First-principles data

With HSE06 ΔSCF on r2SCAN+rVV10 geometries, we obtain for a surface Ga atom (bonded to 3 As, and to F of the adsorbate; 2.4 Å below the adsorbate-free surface's top heavy atom) beside reacted ClF3 (split into Cl (on As), F (on As) and 2 × F (on Ga)) on GaAs(110) (clean surface) (surface concentration Γ = 0.74 nm⁻²) (remark: its lab check passed, but had no case like this; other products may be lower) a core-level Ga 2p3/2 binding-energy shift (relative to the substrate's own line) of 0.53 eV.
Calculations on Al(Me-amd)Cl adsorbed on Al-terminated Ni2Al3(10-11) (Me-amd: N,N'-dimethylacetamidinate) with rev-vdW-DF2 yield a work function change on adsorption (one adsorbate per 1.21 nm²) of 0.20 eV and a highest harmonic wavenumber of the adsorbate of 3006 cm-1.
Calculations on interstitial Br (Br$_{i}$) diffusion in WN (Pm$\bar{3}$m, no. 221) (resting state: Br_N + kicked-out N) with r2SCAN + harmonic transition-state theory (remark: not checked against measurements; the lowest interstitial has a host atom off its site, which may take a high barrier to reach; in the undisturbed crystal it would dissolve less, bind to vacancies much more strongly and perhaps move faster; the small cell strains the interstitial, raising its energy; one saddle of the network is mostly a move of host atoms, with an assumed prefactor; a lower path may have been missed; most of the impurity would be trapped at vacancies, so a measured diffusivity would be lower) yield a log10 of the diffusivity in m²/s (100 °C) of -78.0, a log10 of the diffusivity in m²/s (400 °C) of -46.9, a log10 of the diffusivity in m²/s (800 °C) of -32.5, an activation energy of diffusion (Arrhenius slope at 400 °C) of 5.16 eV and a log10 of the diffusion prefactor D0 in m²/s (400 °C) of -8.3.
With rev-vdW-DF2, we obtain for N2H4 adsorbed on Rh(211) precovered with 1.7 (EtCp) per nm² (1.78 nm² cell) (remark: this method missed its lab check on clean surfaces) an adsorption energy (negative if bound) of -1.46 eV.
Calculations on single Zr atom on S-deficient freestanding monolayer 1T-TiS$_2$, one S atom removed from the top surface with HSE06+rVV10 on r2SCAN+rVV10 geometries (remark: not checked against measurements; the atom pulls one of the sheet's from its place; a trap on the path costs more to leave; from below, a trap on the path costs more to leave; assumes that the spin changes freely) yield a barrier to pass through the sheet from where it lands (from above) of 0.98 eV and a barrier to pass through the sheet from where it lands (from below) of 0.81 eV.
Calculations on a surface O atom (bonded to H and 2 Zr; 0.1 Å above the adsorbate-free surface's top heavy atom) beside reacted CF3COOH (split into C2F3O2 (on Zr) and H (on O)) on bare monoclinic ZrO2(-111) (coverage 0.75 per nm²) with r2SCAN on r2SCAN+rVV10 geometries (remark: other products may be lower) yield a Bader charge of O (ground state) of -1.30 e and a Bader charge of O (with the core hole, counting its charge) of -0.80 e.
With ωB97M-V/C-PCM//B3LYP-D4, we obtain for borosilicate glass B-O scission by HF (aqueous, cluster model B(OH)$_2$-OSi(OH)$_3$) (associative attack at 1 molar etchant, with 6 more water molecules included explicitly) (remark: this method missed its lab check) a Gibbs energy of the reactant complex relative to the separated reactants (25 °C) of 8.4 kJ/mol, a Gibbs energy of the first transition state relative to the separated reactants (B-F forms and H transfer, 25 °C) of 50.6 kJ/mol, a Gibbs energy of the first intermediate relative to the separated reactants (adduct, 25 °C) of 18.8 kJ/mol, a Gibbs energy of the second transition state relative to the separated reactants (H transfer, 25 °C) of 38.1 kJ/mol, a Gibbs energy of the second intermediate relative to the separated reactants (adduct, 25 °C) of 27.3 kJ/mol and a Gibbs energy of the third transition state relative to the separated reactants (B-O breaks, 25 °C) of 32.6 kJ/mol.
With r²SCAN, we obtain for the 11 non-hydroxyl O atoms (those within 4 Å of the defect) at interstitial H (charge -1; as a hydroxyl; nearest metals Ga at 2.4 Å, Zn at 2.7 Å, Ga at 2.7 Å, Ga at 3.0 Å and Zn at 3.1 Å) in Ga-Zn-O in the amorphous phase (Ga:Zn at. ratio 2:1) (remark: not checked against measurements; a learned potential made the glass; metals trap two of the electrons; without the cell's charged background, about 0.2 eV higher per unit of positive charge) a mean initial-state O 1s binding-energy shift (relative to the same atoms without the defect) of -0.12 eV.